Formula; System; Functional; Lattice constant a [Å]; Lattice constant c [Å]; Density [g/cm³]; Mean distance to the nearest neighbour [Å]; Shortest distance from Se to its first shell of neighbours [Å]; Longest distance from Se to its first shell of neighbours [Å]; expt.
B4 magnesium selenide; uniaxial strain ε = -1.5% along [11-20]; hybrid DFT (HSE06); 4.227; 6.832; 3.280; 2.566; 2.566; 2.579; "unstrained MgSe (hexagonal, P63mc): a = 4.145, c = 6.723 Å; unstrained MgSe (rock salt, Fm-3m): density 4.21 g/cm³"